Calculated properties

B4 ZnO, nitrogen-for-oxygen substitution, charge +2, spin 1/2, about Cs symmetry, nucleus: Zn with 3 O at 1.95 to 1.96 Å and 1 N at 2.13 Å, 2.13 Å from the atom with the most spin, mean of 2 alike | r2SCAN on HSE06 geometries (remark: this charge is never the stable one; the isotropic part lacks core polarization) | isotropic hyperfine coupling constant of ⁶⁷Zn 20.9 MHz | ⁶⁷Zn anisotropic hyperfine constant b (A∥ = a + 2b) 5.01 MHz